Simulation summary

clean (0001) facet of Ru, reaction [C4H10O3P]H* + Hf(NEtMe)4 → [C4H10O3P]Hf(NEtMe)3* + HNEtMe (Hf(NEtMe)4 = tetrakis(ethylmethylamido)hafnium) at a full inhibitor layer of butylphosphonic acid (bound by BuPO3H2 → PC4H10O3* + ½ H2; 5.7 per nm²), less one molecule per cell,, A = 1.57 nm² per cell by optB88-vdW//r2SCAN+rVV10 (remark: not checked against measurements; a chelated product may be lower; a product has no bond to the surface, and might desorb; the reference layer relaxed to a lower form; the separated products may be too high) -> ΔE, separated reactants → separated products -0.90 eV
metathesis reaction Si(OCH3)4 + BH3 → SiH(OCH3)3 + BH2OCH3 in the gas phase by PBE0-D3(BJ)//ωB97X-D3(BJ) (remark: not checked against measurements) -> enthalpy of reaction at 298 K -39.9 kJ mol⁻¹
TaN (space group P-62m, No. 189), hydrogen interstitial migration, highest-lying saddle configuration for diffusion in 3D, hydrogen neighboured by 1 N, host nitrogen dislodged from lattice sites by r2SCAN meta-GGA (remark: rough, from a coarse k-mesh) -> trace of the relaxation volume tensor 4.8 Å3
HfO2:Ce (Pca2₁, Ce on 6.25% of cation sites), at zero stress, one Hf30Ce2O64 SQS realization, spatially uniform switching, roles of polar and spacer layers exchanged by DFT-LDA (remark: not checked against measurements; another path to the same state is lower) -> polarisation switching barrier 126.0 meV per formula unit
SiMe3Cl adsorbed on amorphous Si3N4 with 4.3 NH2 and 4.3 NH per nm², not dissociated, surface concentration 0.86E14 cm-2 by r2SCAN+rVV10 (remark: one small patch, and a learned potential made the glass; the surface is metastable, as it has a lower form) -> shortest non-bonded adsorbate Cl to surface H distance 2.73 Å, largest Si-Cl bond length change, adsorbed minus free molecule 0.020 Å
monoclinic ZrO2, vacancy on the oxygen sublattice paired with an interstitial hydrogen atom, charge -1, on the O site with 4 Zr at 2.15 to 2.27 Å, atom: O with 4 Zr at 2.12 to 2.29 Å, 2.3 Å from the defect by PBEsol ΔSCF on r2SCAN geometries (remark: such values missed their lab check) -> O 1s core-level shift relative to the same site in the perfect crystal -0.39 eV, O 1s binding energy minus its site-averaged value in the defect-free lattice -0.17 eV
Si(100)-(2×1), with one H on each dimer atom, reaction Si-H* + MgCp2 → Si-Mg(C5H5)* + CpH (ligand exchange on a hydrogen-ended surface), 1.18 nm² cell by HSE06-D3(BJ)//r2SCAN+rVV10 (remark: not checked against measurements) -> precursor-state adsorption energy before reaction (negative = bound) -0.62 eV, energy of reaction between isolated reactants and isolated products 0.46 eV, reaction energy to the adsorbed product state, referenced to the separated reactants, before desorption 0.01 eV, energy required to desorb the gaseous product 0.45 eV
cation–anion codoped Pca2₁ Hf0.5Zr0.5O2 (Y on 3.12% of cation sites, H on 1.56% of anion sites), cell and ions relaxed to zero stress, single Zr16Hf15YO63H SQS cell by DFT (PBEsol) -> one third of the trace of the static dielectric tensor at fixed strain 24.2, static k value along the long a-axis at fixed strain 21.1, constant-strain static dielectric constant, b-axis component 26.4, static relative permittivity ε_r along the polar c-axis at constant strain 25.1